First-principles data

Formula	Symmetry	Case	measured	Method	Remark	Electron effective mass [m₀]
B4N3P	Amm2	-	-	WC	-	0.33
C28H30O2S2	P-1	-	-	LDA	-	2.38
N-niobia	-	ε_biax = -1.5% in the (100) plane	Nb2O5 (α): electron mass 4 m_e (oxygen-deficient, n-type, Seebeck effect)	r2SCAN	-	0.70
CuBS2	P2_1	uniaxially strained by +1.5% along [001]	-	v2-sregTM	doubtful	1.08
C6Cl6 (perchlorobenzene)	P2_1/c	ε_biax = -0.5% in the (100) plane	-	r²SCAN+D3(BJ)-ATM	-	0.81
LuMg2SbO6	R3	using the Mg2ScSbO6 cell parameters	-	HSE06	-	0.42
BaNaAs	P-62m	-	-	HSE06	-	0.18
Te2SeSO8	Cm	+1% uniaxial strain along [010]	-	TASK	-	0.56
AlGaZnS4	I-4	ε_biax = +1.2% in the (001) plane	-	PBEsol	-	0.25
BaSrPb2Zn2N4	Amm2	-	-	r2SCAN	-	0.25
AgGeSeF	P4/nmm	-	-	PBEsol	doubtful	0.60
Zn4AlGaO7	P63/mmc	-	-	PBEsol	-	0.21
stannite-type InMn2CuSe4	-	uniaxial [110] strain of +1%, laterally clamped	-	r²SCAN+rVV10	-	0.23
CdPb2ZnO4	Imm2	-	-	LDA	-	0.26
SnBr2 (stannous bromide)	Pnma	uniaxially strained by -3% along [001]	-	rev-vdW-DF2	-	0.51
orpiment (diarsenic trisulfide)	-	-	-	r²SCAN+D3(BJ)	-	1.05
Ga2In4P3As3	P-4m2	-	-	PBEsol	doubtful: the gap is so narrow that the bands may be inverted	0.02
ordered Ba0.5Sr0.25Ca0.25S	P2/m	-	-	r2SCAN	doubtful	0.45
Ga2Te5 (digallium pentatelluride)	Cmc2_1	-	-	rev-vdW-DF2	doubtful	0.22
CSe2 (carbon diselenide)	P4_2/mnm	0.5 GPa	-	TM	doubtful	0.88
RbCsP2O5	P1	-	-	r2SCAN	doubtful	3.34
Cd6SSe2Te3	Pmm2	-	-	LDA	-	0.04
C26H12Se8	P-1	on the lattice of C26H12S8	-	rVV10	-	2.93
Fe2MgSr3O9	P-3m1	-	-	PBEsol	doubtful	2.49
crystalline borazine (BNH2)	-	0.5 GPa	-	LDA	-	1.54
beta-lutetium disilicate	-	1.5 GPa	-	PBEsol	-	0.46
NaHTe	P2_1/m	-	-	r2SCAN	-	0.53
IrCoTa2Si2	P-4m2	-	-	HLE17	doubtful	0.23
SrSbVO5	P-1	ε_biax = -1% in the (100) plane	-	r2SCAN	-	2.47
Sr2TeCl2	P-3m1	using the Ca2TeCl2 cell parameters	-	r²SCAN+rVV10	-	0.47
CrRbSe2O8	P-3	-	-	r2SCAN	doubtful	3.52
TlPbBr3	Pm-3m	-	-	r2SCAN	-	0.61